According to RPBE//rev-vdW-DF2, SiH4 adsorbed on Ir(111) precovered with 3.1 acac per nm² (1.61 nm² cell, acac: acetylacetonate) (remark: the layer has a lower arrangement that the search missed; the search may have missed a lower arrangement of the layer; a rough estimate, and no saddle) has a molecular penetration barrier of the covering layer, gas-phase reference of 0.59 eV.